Computed values

formula	space group	theory	energy of formation [eV per atom]
ordered CsDySe0.5S1.5	R-3m	r²SCAN+rVV10	-2.13